The initial uptake of bis(ethylcyclopentadienyl)ruthenium after the inhibitor bis(dimethylamino)dimethylsilane (100 Pa; a layer with a one-molecule gap in each cell wherever it stays) on bare Ru(0001) versus β-Si3N4(0001) with 6.0 OH and 6.0 NH per nm² (precursor at 10 Pa) was studied in transition-state theory on optB88-vdW//r²SCAN+rVV10 (no better than guessing on published processes) (remark: r2SCAN+rVV10 missed its lab check on sticking probabilities; first steps on ideal surfaces, not a film's selectivity; the limits are for a further step that takes 1 s or no time; the slab has a lower form; this approach missed its lab check on selectivity; uptake on Ru(0001) may be too high; uptake on hydroxylated Si3N4 is rough), where its lower bound on log₁₀(r_Ru(0001)/r_Si3N4) for hydroxylated Si3N4 at 150 °C equals 0.0 and its upper-bound log₁₀ uptake-rate ratio, Ru(0001)/hydroxylated Si3N4, at 150 °C equals 15.8.